DFT results

At the hybrid DFT (HSE06) level, intermetallic AgYAl in P6_3/mmc, no. 194 shows an elastic constant C33 of 97.73 GPa, an elastic constant C44 of 48.05 GPa, a Poisson's ratio from the Hill-averaged bulk and shear moduli of 0.229, a longitudinal sound velocity v_l (polycrystalline) of 4.985 km/s, an isotropic aggregate V_S of 2.956 km/s and a θ_D from elastic constants of 348.7 K.

According to DFT-PBEsol, BaScPd2Ga2 in P-3m1 has an elastic constant C33 of 81.72 GPa, an elastic constant C44 of 8.43 GPa, a Drude ħω_p (rms average over x, y and z) of 3.856 eV, an unscreened plasma energy in the basal plane of 4.271 eV, a directionally averaged resistivity–mean free path product of 14.49 10⁻¹⁶ Ω m² and a product of resistivity and electron mean free path in the ab plane of 12.48 10⁻¹⁶ Ω m².

At the DFT-PBEsol level, the beryllium silver tin telluride BeAg2SnTe4 in I-4, no. 82 shows an elastic constant C33 of 62.03 GPa, an elastic constant C44 of 24.31 GPa, a highest Γ-point phonon frequency of the simulation cell of 438.3 cm-1, a Poisson's ratio from the Hill-averaged bulk and shear moduli of 0.335, a longitudinal sound velocity v_l (polycrystalline) of 3.484 km/s and an isotropic aggregate V_S of 1.735 km/s.

According to DFT-PBEsol, HfRuCoP2 in I-4m2 has an elastic constant C33 of 386.6 GPa, an elastic constant C44 of 72.40 GPa, a Drude ħω_p (rms average over x, y and z) of 4.669 eV, an unscreened plasma energy in the basal plane of 3.970 eV, an unscreened plasma frequency along c of 5.821 eV and a directionally averaged resistivity–mean free path product of 12.30 10⁻¹⁶ Ω m².

At the PBEsol+D3(BJ)-ATM level, K4TeSe in P4/mmm, no. 123 shows an elastic constant C33 of 29.78 GPa, an elastic constant C44 of 7.51 GPa, a Poisson's ratio from the Hill-averaged bulk and shear moduli of 0.312, a longitudinal sound velocity v_l (polycrystalline) of 3.287 km/s, an isotropic aggregate V_S of 1.718 km/s and a θ_D from elastic constants of 170.1 K.

According to hybrid DFT (HSE06), Nb2NiAl3 in P63/mmc has an elastic constant C33 of 335.3 GPa, an elastic constant C44 of 119.5 GPa, a Poisson's ratio from the Hill-averaged bulk and shear moduli of 0.213, a longitudinal sound velocity v_l (polycrystalline) of 7.354 km/s, an isotropic aggregate V_S of 4.443 km/s and a θ_D from elastic constants of 597.0 K.

At the DFT-PBEsol level, LiGaSe2 in I-42d shows an elastic constant C33 of 53.08 GPa, an elastic constant C44 of 26.35 GPa, a highest Γ-point phonon frequency of the simulation cell of 341.4 cm-1, a Poisson's ratio from the Hill-averaged bulk and shear moduli of 0.307, a longitudinal sound velocity v_l (polycrystalline) of 3.808 km/s and an isotropic aggregate V_S of 2.008 km/s.

At the DFT-PBEsol level, intermetallic TaAu2Al in P6_3/mmc, no. 194 shows an elastic constant C33 of 304.1 GPa, an elastic constant C44 of 51.72 GPa, a Poisson's ratio from the Hill-averaged bulk and shear moduli of 0.399, a longitudinal sound velocity v_l (polycrystalline) of 4.000 km/s, an isotropic aggregate V_S of 1.638 km/s and a θ_D from elastic constants of 213.6 K.

According to DFT-PBEsol, HfCuP in P-6m2 has an elastic constant C33 of 241.4 GPa, an elastic constant C44 of 117.8 GPa, a Poisson's ratio from the Hill-averaged bulk and shear moduli of 0.276, a longitudinal sound velocity v_l (polycrystalline) of 5.378 km/s, an isotropic aggregate V_S of 2.993 km/s and a θ_D from elastic constants of 407.2 K.

At the DFT (LDA) level, BaTiN2 in P4/nmm shows an elastic constant C33 of 156.5 GPa, an elastic constant C44 of 36.30 GPa, a Poisson's ratio from the Hill-averaged bulk and shear moduli of 0.317, a longitudinal sound velocity v_l (polycrystalline) of 5.776 km/s, an isotropic aggregate V_S of 2.989 km/s and a θ_D from elastic constants of 401.5 K.

At the hybrid DFT (HSE06) level, intermetallic ScHf2Cu3 in P4/mmm, no. 123 shows an elastic constant C33 of 166.4 GPa, an elastic constant C44 of 49.86 GPa and a Poisson's ratio from the Hill-averaged bulk and shear moduli of 0.324.

According to hybrid DFT (HSE06), the rubidium lutetium indium iodide RbLuIn2I6 in R3, no. 146 has an elastic constant C33 of 10.56 GPa, an elastic constant C44 of 4.17 GPa, a Poisson's ratio from the Hill-averaged bulk and shear moduli of 0.389, a longitudinal sound velocity v_l (polycrystalline) of 1.741 km/s, an isotropic aggregate V_S of 0.742 km/s and a θ_D from elastic constants of 68.28 K.